DFT results

BaCuSi2O6 [P4/mmm]
functional: DFT-r2SCAN
theoretical E_gap: 1.94 eV

Mn2SiO4 [Fddd]
functional: r2SCAN+U
formation energy: -2.51 eV atom⁻¹
lab value: Mn2SiO4 (Pnma): formation enthalpy -1730.5 kJ/mol (298 K)

Na3Mn2NiP3 [P4/nmm], transition: Néel
functional: r2SCAN linear response, mean field
mean-field Néel temperature T_N from linear-response theory: 1338 K

Cs3Cl3F4 [I4/mcm]
functional: DFT-r2SCAN
D_calc: 3.61 g/cm³
energy of cohesion: 2.83 eV atom⁻¹